{"formula": "elemental silicon", "case": "Y_Si, charge 0, spin 1/2, about C1 symmetry, nucleus: Si with 3 Si at 2.30 to 2.34 Å and 1 Y at 2.70 Å, 5.12 Å from the atom with the most spin", "xc": "PBEsol on HSE06 geometries", "remark": "sensitive to the k-mesh; the isotropic part lacks core polarization", "A_iso(²⁹Si) [MHz]": -21.6, "²⁹Si anisotropic hyperfine parameter b (with A∥ = a + 2b) [MHz]": -12.3}